Task: estimate the HSE06 result for O vacancy in the vicinity of the a-Al$_{2}$O$_{3}$/a-ZrO$_{2}$ interface (4.2 Å from interface 1 in a-ZrO$_{2}$, coordinated by 3 Zr) (remark: one site in one model; the glass itself may hold the carrier; this method missed its lab check).
Answer: vertical defect level above the valence band edge of amorphous ZrO$_{2}$, charge state +1 to 0 5.21 eV, ionic relaxation energy in charge state 0 after a vertical transition from charge state +1 0.90 eV, vertical defect level above the valence band edge of amorphous ZrO$_{2}$, charge state 0 to +1 3.31 eV, ionic relaxation energy in charge state +1 after a vertical transition from charge state 0 1.00 eV and configuration-coordinate difference ΔQ between the +1 and 0 charge states 2.8 amu^½ Å

Q: What does HSE06 give for O vacancy in the vicinity of the a-SiO$_{2}$/a-ZrO$_{2}$ interface (2.7 Å from interface 1 in a-ZrO$_{2}$, coordinated by 3 Zr) (remark: one site in one model; the glass itself may hold the carrier; includes a wider rearrangement of the stack; not converged with the cell's size; this method missed its lab check)?
A: The vertical defect level above the valence band edge of amorphous ZrO$_{2}$, charge state 0 to +1 is 3.67 eV, the ionic relaxation energy in charge state +1 after a vertical transition from charge state 0 is 0.99 eV and the configuration-coordinate difference ΔQ between the +1 and 0 charge states is 3.5 amu^½ Å.